{"formula": "Mg2LaPd", "sg": "Cmcm", "case": "(010) surface, 10.4 Å film", "xc": "optB88-vdW", "remark": "doubtful: it includes the strain energy of another functional's geometry", "specific surface energy [J/m^2]": 0.99}
{"formula": "trigonal BeCdSSe", "sg": "No. 156", "case": "(11-20) surface, 5.7 Å thick layer", "xc": "HISS", "electron affinity χ [eV]": 3.18}